TiPtAl5 in P4/mmm by SevenNet-0 (machine-learned potential) => volume 17 Å³ per atom
CsRb3Pb4I12 in Pm by AM05 (remark: doubtful: it includes the strain energy of another functional's geometry) => energy of formation -1.1 eV per atom